According to r²SCAN-D4/SMD//B3LYP-D4 with no outer waters, the aqueous conversion of [TeO2(C2H4NO2)2(OH)]⁻ (distorted octahedral, singlet, ligand bound by 2 amine N and 1 carboxyl O) to [TeO2(C2H4NO2)(C2H5NO2)(OH)2]⁻ (octahedral, singlet, ligand bound by 1 amine N and 1 carboxyl O, protonated at amine N) (balanced by liquid water; ligand, in any protonation state: glycinate) (remark: not checked against measurements) has a standard Gibbs energy change (ΔG°, 25 °C) of 5.5 kJ/mol.